DFT results

HSE06 hybrid DFT run on near-interfacial O_i defect in a SiO₂/Si₃N₄ stack, host a-SiO₂, depth from interface 1: 1.9 Å, bonded neighbors: 2 Si at q = +2, 2 Si at q = -2 (remark: one site in one model) finished: net spin magnetic moment in charge state -1 = 1 μ_B, nearest-neighbor distance of the O atom, to Si, charge state -1 = 1.661 angstrom, IAO-based partial atomic charge on O at total charge -1 = -0.55 e, peak single-atom spin from Hirshfeld population analysis, on O, in the -1 charge state = 0.83 μ_B
transition-state theory on HSE06-D3(BJ)//r2SCAN+rVV10 run on amorphous Si₃N₄ with surface densities of 4.3 NH₂ and 4.3 NH per nm², reaction NH2* + OctSH → C8H17S* + NH3 (OctSH = 1-octanethiol), cell footprint 2.33 nm², gas pressure set to 10 Pa (remark: not checked against measurements; its edge-sharing tetrahedra may be unusually reactive; one patch of a glass that a learned potential made; the slab has a lower form) finished: Arrhenius activation energy for desorption of the gaseous product at 250 °C = 0.43 eV, log10(k_des/s⁻¹) of the gaseous product at 250 °C = 10.6